In5Ga3Se6S2 (space group P3m1), +1.6% uniaxial strain along [0001] by PBE+D3(BJ) => volume 27 Å³/atom
cadmium zinc tin oxide (CdZnSnO4) (space group Pmc2_1), at 4 GPa by HSE06 => computed direct band gap 2.297 eV
TiMoRu2 intermetallic (space group P4/mmm) by PET-MAD-S 1.6 (machine-learned potential) => c44 81.40 GPa, Poisson's ratio (Voigt–Reuss–Hill average) 0.334, speed of sound (longitudinal, polycrystalline) 5.426 km s⁻¹, S-wave velocity of the polycrystalline material 2.711 km s⁻¹, elastic Debye temperature θD 370.5 K
WMoSe2Te2 (space group P3m1), -1.5% biaxial strain in the (0001) plane by HSE06 (remark: doubtful: the k-points may have missed a band edge, or a crossing of bands) => computed band gap Eg 1.1 eV
lanthanum bismuth aluminum oxide (LaBiAl2O6) (space group P4_2/mcm), at 4 GPa by PBEsol => volume 11 Å³/atom
InGa2Al2N5 (space group R3m) by r2SCAN => volume 12 Å³/atom
Mg3SeTe2 (space group P3m1), -0.5% biaxial strain in the (0001) plane by LDA => computed direct band gap 1.626 eV
zirconium ruthenium silicide (ZrRuSi) (space group P-62m), +2.25% shear strain between [1-100] and [11-20] by PET-OMAD-S (machine-learned potential) => strain-induced change in total energy 2.494 meV per atom, shearing stress 2.275 GPa
Zr2Ag (space group I4/mmm) by PBE (remark: without LO-TO splitting) => maximum zone-center phonon frequency (no LO-TO splitting) 193 1/cm
HfZrSnS6 (space group P3m1), -1% biaxial strain in the (0001) plane by PBE+D3(BJ) => strain-induced change in total energy 2.520 meV per atom, average in-plane stress (σxx + σyy)/2 (tensile > 0) -1.689 GPa
tin monosulfide (space group Imm2), +1.2% biaxial strain in the (010) plane by optB88-vdW (remark: doubtful) => highest Γ-point phonon frequency of the simulation cell 104.6 1/cm, strain-induced change in total energy 2.797 meV per atom, average in-plane stress (σxx + σyy)/2 (tensile > 0) 1.237 GPa
lead nickel tantalum oxide (Pb3NiTa2O9) (space group Cm) by PBE+U => largest on-site spin moment 1.800 Bohr magnetons
wurtzite gallium nitride, +1% uniaxial strain along [11-20] by PBEsol => strain averaged over the two transverse directions -0.247 %
TmNiPb intermetallic (space group Pnma) by PBE => unit-cell parameter a 7.079 Å, cell parameter along the b axis 4.517 Å, c-axis length 7.796 Å
Mo3Ru3Al5 intermetallic (space group Cm), +1.2% biaxial strain in the (001) plane by PBE => DOS within ~0.4 eV of EF 0.748 states/eV per atom
Heusler MnFe2Al (space group Fm-3m) by PBE => magnetization M 0.5 μB per atom; vs experiment: saturation moment per atom = 0.395 μB (L2_1)
BaAl2SnO6 (space group R32), at 4 GPa by PBE => volume 11 Å³/atom
zirconium nitride (space group P6_3/mmc) by rev-vdW-DF2 (remark: without LO-TO splitting) => maximum zone-center phonon frequency (no LO-TO splitting) 630 1/cm
Ga4Te3Se (space group P3m1), +2.25% biaxial strain in the (0001) plane by HSE06@PBE (remark: doubtful: the gap is so narrow that the bands may be crossed or inverted) => computed direct band gap 0.109 eV
hafnium tungsten nitride (HfW2N3) (space group P-3m1) by r2SCAN => volume 11 Å³/atom
tungsten niobium telluride (WNbTe4), 2D slab, +4% biaxial strain in its plane by PBE => DOS within ~0.2 eV of EF 0.640 states/eV per atom
TiCo2Al intermetallic (space group P4/mmm), -2.4% uniaxial strain along [001] by LDA => wavenumber of the lowest-lying optical phonon at the Brillouin zone centre (negative if imaginary) 204.6 1/cm
Cu4In7Sn intermetallic (space group P-43m), on the lattice of Au4In7Sn by PBE => mean nearest-neighbour distance 2.875 Å, average Cu-site bond length (8 nearest neighbors) 2.888 Å
scandium aluminate (space group R3c) by r²SCAN+D3(BJ)-ATM => mh* (harmonic average over directions) 1.109 m_0, Hill shear modulus 111.4 GPa, aggregate Young's modulus Y (VRH) 281.4 GPa, c11 408.8 GPa, c12 185.2 GPa; vs experiment: ScAlO3 (perovskite, Pnma): shear modulus = 140 GPa (isotropic aggregate)
strontium gallium niobium oxide (Sr3GaNbO7) (space group I4mm) by MACE-MPA-0 (machine-learned potential) => Hill shear modulus 51.43 GPa, aggregate Young's modulus Y (VRH) 130.9 GPa, c11 232.0 GPa, c12 72.95 GPa, c13 72.15 GPa, c33 84.24 GPa
As2S2Te (space group I41md) by rev-vdW-DF2 => volume 26 Å³/atom
silicon carbide (space group R-3m) by GFN1-xTB (tight binding) => c44 102.5 GPa
AlB2-type yttrium diboride, +2% biaxial strain in the (0001) plane by r2SCAN => DOS within ~0.2 eV of EF 0.275 states/eV per atom, mean carrier speed at the Fermi energy 6.516 10⁵ m/s, strain-induced change in total energy 11.40 meV per atom, average in-plane stress (σxx + σyy)/2 (tensile > 0) 7.436 GPa
In5PAs4 (space group Cm), -3% biaxial strain in the (001) plane by PET-OMat-S (machine-learned potential) => volume 28 Å³/atom
scandium calcium sulfide (Sc2CaS4) (space group Fd-3m) by PET-OMAD-S+D3(BJ) (machine-learned potential) => wavenumber of the lowest-lying optical phonon at the Brillouin zone centre (negative if imaginary) 79.21 1/cm
Ga3As2Bi (space group I-4m2), on the lattice of Ga3As2Sb by PBE => incompressibility 59 GPa
Fe6CoNi5 (space group P4/mmm) by MACE-MPA-0 (machine-learned potential) => volume 11 Å³/atom